First-principles data

Calculations on an ordered monolayer of the carboxylic acid C19H38O2 (R-COOH → RCOO* + H*, R = octadecyl, H* on a surface anion) on bare (1-102) surface of α-Al₂O₃ (2.74 molecules/nm², 2 per cell) with optB88-vdW on rev-vdW-DF2 geometries (remark: this kind of calculation missed its lab check; such changes were mostly too negative) yield a change in work function on coating (the step in the vacuum level, with no band bending) of -1.07 eV. Calculations on an ordered monolayer of the alcohol C8H18O (R-OH → RO* + H*, R = octyl, H* on a surface anion) on bare MgO(100) (3.25 molecules per nm², 2 per cell) with rev-vdW-DF2 (remark: this kind of calculation missed its lab check; such changes were mostly too negative; protons moved, so the layer isn't quite the equation's product) yield a change in work function on coating (the step in the vacuum level, with no band bending) of -0.11 eV. With BEEF-vdW on rev-vdW-DF2 geometries, we obtain for an ordered monolayer of the silanetriol C12H12O3Si (O-H* + R-Si(OH)3 → O-Si(OH)2R* + H2O, R = biphenyl-4-yl) on 4H-SiC(0001), with one OH on each top Si atom (3.49 molecules/nm², 2 per cell) (remark: this kind of calculation missed its lab check; on the hexagonally stacked one of this polytype's two terraces; such changes were mostly too negative; the silanes aren't cross-linked; the uncoated slab has two close forms, which differ in work function) a change in work function on coating (the step in the vacuum level, with no band bending) of -0.65 eV. Calculations on an ordered monolayer of the thiol C18H38S (R-SH → RS* + H*, R = octadecyl, H* on a surface anion) on bare rutile GeO2(110) (3.74 molecules per nm², 2 per cell) with r2SCAN+rVV10 on rev-vdW-DF2 geometries (remark: this kind of calculation missed its lab check; sensitive to the slab's thickness; such changes were mostly too negative) yield a change in work function on coating (the step in the vacuum level, with no band bending) of -1.84 eV. With rev-vdW-DF2, we obtain for an ordered monolayer of the carboxylic acid C12H24O2 (R-COOH → RCOO* + ½ H2, R = undecyl) on Al(111) (clean surface) (3.63 molecules/nm², 1 per cell) (remark: this kind of calculation missed its lab check; such changes were mostly too negative; a thicker slab binds a little more weakly) a change in work function on coating of -1.37 eV. Calculations on an ordered monolayer of the carboxylic acid C13H23F3O2 (R-COOH → RCOO* + ½ H2, R = 12,12,12-trifluorododecyl) on Cu(100) (clean surface) (4.51 molecules/nm², 2 per cell) with rev-vdW-DF2 (remark: this kind of calculation missed its lab check; such changes were mostly too negative) yield a change in work function on coating of 0.57 eV. Calculations on an ordered monolayer of the thiol C7H8S (R-SH → RS* + ½ H2, R = benzyl) on Mo(110) (clean surface) (4.09 molecules/nm², 2 per cell) with rev-vdW-DF2 (remark: this kind of calculation missed its lab check; such changes were mostly too negative) yield a change in work function on coating of -1.47 eV. Calculations on an ordered monolayer of the carboxylic acid C5H10O2 (R-COOH → RCOO* + H*, R = butyl, H* on a surface anion) on bare wurtzite ZnO(10-10) (3.98 molecules per nm², 2 per cell) with r2SCAN+rVV10 on rev-vdW-DF2 geometries (remark: this kind of calculation missed its lab check; such changes were mostly too negative) yield a change in work function on coating (the step in the vacuum level, with no band bending) of -0.49 eV. Calculations on an ordered monolayer of the thiol C12H26S (R-SH → RS* + ½ H2, R = dodecyl) on unfunctionalized RuAl(110) (5.32 molecules/nm², 2 per cell) with optB88-vdW on rev-vdW-DF2 geometries (remark: this kind of calculation missed its lab check; r2SCAN+rVV10's magnetism here may be an artefact; such changes were mostly too negative; noisy by about 0.05 eV) yield a change in work function on coating of -1.39 eV. Calculations on an ordered monolayer of the phosphonic acid C6H6F9O3P (R-PO(OH)2 → RPO3H* + ½ H2, R = 1H,1H,2H,2H-perfluorohexyl) on bare Rh(111) (3.22 molecules per nm², 2 per cell) with r2SCAN+rVV10 on rev-vdW-DF2 geometries (remark: this kind of calculation missed its lab check; such changes were mostly too negative) yield a change in work function on coating of 0.08 eV. Calculations on an ordered monolayer of the thiol C18H38S (R-SH → RS* + H*, R = octadecyl, H* on a surface anion) on bare β-Ga2O3(010) (1.46 molecules per nm², 1 per cell) with BEEF-vdW on rev-vdW-DF2 geometries (remark: this kind of calculation missed its lab check; such changes were mostly too negative; includes a rearrangement of the surface) yield a change in work function on coating (the step in the vacuum level, with no band bending) of -0.05 eV. Calculations on an ordered monolayer of the carboxylic acid C13H10O2 (R-COOH → RCOO* + ½ H2, R = biphenyl-4-yl) on Co(0001) (clean surface) (3.17 molecules/nm², 1 per cell) with BEEF-vdW on rev-vdW-DF2 geometries (remark: this kind of calculation missed its lab check; such changes were mostly too negative) yield a change in work function on coating of -1.17 eV. With BEEF-vdW on rev-vdW-DF2 geometries, we obtain for an ordered monolayer of the carboxylic acid C12H22O2 (R-COOH → RCOO* + H*, R = undec-10-enyl, H* on a surface anion) on adsorbate-free rutile-type SnO₂(110) (2.33 molecules/nm², 1 per cell) (remark: this kind of calculation missed its lab check; sensitive to the slab's thickness; such changes were mostly too negative) a change in work function on coating (the step in the vacuum level, with no band bending) of -1.87 eV. Calculations on an ordered monolayer of the thiol C11H25NS (R-SH → RS* + H*, R = 11-aminoundecyl, H* on a surface anion) on adsorbate-free rutile-type TiO₂(110) (3.49 molecules/nm², 2 per cell) with r2SCAN+rVV10 on rev-vdW-DF2 geometries (remark: this kind of calculation missed its lab check; sensitive to the slab's thickness; such changes were mostly too negative; protons moved, so the layer isn't quite the equation's product) yield a change in work function on coating (the step in the vacuum level, with no band bending) of -1.33 eV. Calculations on an ordered monolayer of the sulfonic acid C8H18O3S (R-SO3H → RSO3* + H*, R = octyl, H* on a surface anion) on bare tetragonal SrTiO3(001), TiO2-ended (3.3 molecules/nm², 1 per cell) with rev-vdW-DF2 (remark: this kind of calculation missed its lab check; such changes were mostly too negative) yield a change in work function on coating (the step in the vacuum level, with no band bending) of -1.15 eV. With BEEF-vdW on rev-vdW-DF2 geometries, we obtain for an ordered monolayer of the amine C12H27N (R-NH2 → RNH2*, R = dodecyl) on unfunctionalized AlN(10-10) (2.59 molecules/nm², 2 per cell) (remark: this kind of calculation missed its lab check; such changes were mostly too negative; protons moved, so the layer isn't quite the equation's product) a change in work function on coating (the step in the vacuum level, with no band bending) of -0.85 eV. Calculations on an ordered monolayer of the thiol C4H10S (R-SH → RS* + ½ H2, R = butyl) on Pd(111) (clean surface) (3.81 molecules/nm², 1 per cell) with optB88-vdW on rev-vdW-DF2 geometries (remark: this kind of calculation missed its lab check; r2SCAN+rVV10's magnetism here may be an artefact; such changes were mostly too negative; noisy by about 0.05 eV) yield a change in work function on coating of -1.58 eV. With BEEF-vdW on rev-vdW-DF2 geometries, we obtain for an ordered monolayer of the phosphonic acid C8H19O3P (R-PO(OH)2 → RPO3H* + H*, R = octyl, H* on a surface anion) on unfunctionalized RuO₂(110) (5.1 molecules/nm², 2 per cell) (remark: this kind of calculation missed its lab check; r2SCAN+rVV10's magnetism here may be an artefact; such changes were mostly too negative; not every molecule is bonded to the surface; protons moved, so the layer isn't quite the equation's product; without spin, though the layer may be magnetic) a change in work function on coating of -0.60 eV. With optB88-vdW on rev-vdW-DF2 geometries, we obtain for an ordered monolayer of the carboxylic acid C12H24O2 (R-COOH → RCOO* + ½ H2, R = undecyl) on Ir(111) (clean surface) (4.49 molecules/nm², 2 per cell) (remark: this kind of calculation missed its lab check; such changes were mostly too negative; noisy by about 0.05 eV) a change in work function on coating of -1.96 eV. Calculations on an ordered monolayer of the thiol C10H5F17S (R-SH → RS* + ½ H2, R = 1H,1H,2H,2H-perfluorodecyl) on bare CoSi2(111), ending in a Si-Co-Si trilayer (2.34 molecules per nm², 2 per cell) with BEEF-vdW on rev-vdW-DF2 geometries (remark: this kind of calculation missed its lab check; such changes were mostly too negative) yield a change in work function on coating of -0.28 eV. With rev-vdW-DF2, we obtain for an ordered monolayer of the alkyne C14H26 (R-C≡CH → RCC* + ½ H2, R = dodecyl) on Pt(111) (clean surface) (3.75 molecules/nm², 1 per cell) (remark: this kind of calculation missed its lab check; such changes were mostly too negative) a change in work function on coating of -2.36 eV. Calculations on an ordered monolayer of the amine C6H7N (R-NH2 → RNH2*, R = phenyl) on bare GaN(10-10) (2.43 molecules per nm², 2 per cell) with BEEF-vdW on rev-vdW-DF2 geometries (remark: this kind of calculation missed its lab check; such changes were mostly too negative; protons moved, so the layer isn't quite the equation's product) yield a change in work function on coating (the step in the vacuum level, with no band bending) of -0.95 eV. Calculations on an ordered monolayer of the phosphonic acid C6H6F9O3P (R-PO(OH)2 → RPO3H* + ½ H2, R = 1H,1H,2H,2H-perfluorohexyl) on bare Ta(110) (3.72 molecules per nm², 2 per cell) with r2SCAN+rVV10 on rev-vdW-DF2 geometries (remark: this kind of calculation missed its lab check; such changes were mostly too negative) yield a change in work function on coating of -0.57 eV. With optB88-vdW on rev-vdW-DF2 geometries, we obtain for an ordered monolayer of the thiol C6H5F9S (R-SH → RS* + ½ H2, R = 1H,1H,2H,2H-perfluorohexyl) on unfunctionalized NiAl(110) (2.47 molecules/nm², 2 per cell) (remark: this kind of calculation missed its lab check; such changes were mostly too negative; noisy by about 0.05 eV) a change in work function on coating of -0.04 eV. Calculations on an ordered monolayer of the thiol C8H18S (R-SH → RS* + ½ H2, R = octyl) on bare Nb(110) (4.34 molecules per nm², 1 per cell) with BEEF-vdW on rev-vdW-DF2 geometries (remark: this kind of calculation missed its lab check; such changes were mostly too negative) yield a change in work function on coating of -2.02 eV. Calculations on an ordered monolayer of the thiol C6H6S (R-SH → RS* + ½ H2, R = phenyl) on unfunctionalized ZrN(100) (3.18 molecules/nm², 1 per cell) with r2SCAN+rVV10 on rev-vdW-DF2 geometries (remark: this kind of calculation missed its lab check; such changes were mostly too negative) yield a change in work function on coating of 1.01 eV. Calculations on an ordered monolayer of the phosphonic acid C6H6F9O3P (R-PO(OH)2 → RPO3H* + ½ H2, R = 1H,1H,2H,2H-perfluorohexyl) on bare TiN(100) (2.8 molecules per nm², 1 per cell) with rev-vdW-DF2 (remark: this kind of calculation missed its lab check; such changes were mostly too negative) yield a change in work function on coating of 0.50 eV. With BEEF-vdW on rev-vdW-DF2 geometries, we obtain for an ordered monolayer of the amine C8H19N (R-NH2 → RNH2*, R = octyl) on Ag(111) (clean surface) (4.63 molecules/nm², 1 per cell) (remark: this kind of calculation missed its lab check; such changes were mostly too negative) a change in work function on coating of -2.34 eV. Calculations on an ordered monolayer of the thiol C18H38S (R-SH → RS* + ½ H2, R = octadecyl) on uncoated W₂N(001) in the tetragonal β-Mo₂N structure type (3.64 molecules/nm², 2 per cell) with rev-vdW-DF2 (remark: this kind of calculation missed its lab check; such changes were mostly too negative) yield a change in work function on coating of -0.68 eV. Calculations on an ordered monolayer of the phosphonic acid C2H7O3P (R-PO(OH)2 → RPO3H* + ½ H2, R = ethyl) on Au(111) (clean surface) (3.92 molecules/nm², 2 per cell) with r2SCAN+rVV10 on rev-vdW-DF2 geometries (remark: this kind of calculation missed its lab check; such changes were mostly too negative; without the herringbone reconstruction) yield a change in work function on coating of -0.61 eV. Calculations on an ordered monolayer of the carboxylic acid C5H10O2 (R-COOH → RCOO* + ½ H2, R = butyl) on bare Ru(10-10) (4.36 molecules per nm², 1 per cell) with optB88-vdW on rev-vdW-DF2 geometries (remark: this kind of calculation missed its lab check; such changes were mostly too negative; noisy by about 0.05 eV) yield a change in work function on coating of -1.42 eV. Calculations on an ordered monolayer of the carboxylic acid C7H6O2 (R-COOH → RCOO* + H*, R = phenyl, H* on a surface anion) on pristine m-ZrO₂(001) (3.73 molecules/nm², 1 per cell) with rev-vdW-DF2 (remark: this kind of calculation missed its lab check; such changes were mostly too negative; the surface may rebuild to a lower form; includes a rearrangement of the surface) yield a change in work function on coating (the step in the vacuum level, with no band bending) of -1.98 eV.